short-circuited W(110)/Hf₀.₅Zr₀.₅O₂(001)/W(110) capacitor with a polar Pca2_1 film, 8 cation planes thick, ordered alloy, bcc W strained to fit the film, abrupt single-domain model, polarization counted from cubic fluorite, with Ru in place of the metal of the electrode's first plane at its top interface, at the top electrode | RPBE on r²SCAN+rVV10 geometries (remark: the same calculation in r2SCAN+rVV10 missed its lab check; an electrode reconstructed; includes any change in the interface's bonding) | change in the electron barrier on polarization switching (pointing away from the electrode minus toward it): -0.51 eV